When the neutral v_{Sn} defect (next to 3 Se and 3 Sn) in Sn5Se4 [P21/c] (Sn-rich case, periodic cell with 36 atoms) is calculated with rVV10 (remark: doubtful: it includes the strain energy of another functional's geometry), the formation enthalpy is 0.64 eV. When the (001) surface plane of SnZnCa [Pnma] (7.9 Å thin film) is calculated with DFT (PBEsol), the surface energy per unit area is 0.93 J/m^2. When V2Se3SN6Cl4 [P1] is calculated with optB88-vdW (remark: doubtful: it includes the strain energy of another functional's geometry), the excess enthalpy over a mechanical mixture of P-1 VS2N3Cl2 and P-1 VSe2N3Cl2 is -8.596 meV per atom. When a two-dimensional (2D) nanosheet of FeYF6 [C2/m] (2-layer-thick film) is calculated with DFT-LDA, the theoretical energy gap is 1.51 eV. We ran PBEsol+D3(BJ) on BiLuO4 [C2/c] and found that its theoretical energy gap is 0.70 eV. When the (100) surface of KNa4I5 [Immm] (6.9 Å film) is calculated with hybrid DFT (HSE06), the CBM depth below vacuum is 2.14 eV. We ran DFT (PBEsol) on the Be_{Sn} defect in pyrite-type SnO2 (1 out of 16) and found that its total spin moment per cell is 2 Bohr magnetons and its largest atomic spin magnetic moment is 0.428 Bohr magnetons. When the (010) surface plane of WTaSi [Ima2] (6.0 Å thin film) is calculated with DFT (r2SCAN), the average DOS within approximately ±0.2 eV of the Fermi level is 0.841 states/eV per atom. When Cs2Fe4Sb3P [Amm2] is calculated with hybrid DFT (HSE06), the net magnetic moment μ is 1.00 Bohr magnetons per atom. We ran DFT (PBEsol) on ZnZr3P [Cmcm] and found that its average DOS within approximately ±0.4 eV of the Fermi level is 0.737 states/eV per atom. We ran DFT-LDA on GaZn2V [P4/mmm] and found that its average DOS within approximately ±0.4 eV of the Fermi level is 0.438 states/eV per atom. When the Gd_{Y} defect in SnYSe2O [Cmme] (1 out of 6) is calculated with rVV10, the average DOS within approximately ±0.4 eV of the Fermi level is 0.227 states/eV per atom, the spin polarization around the Fermi energy is 0.62 %, the total spin moment per cell is 6.997 Bohr magnetons and the largest atomic spin magnetic moment is 6.854 Bohr magnetons.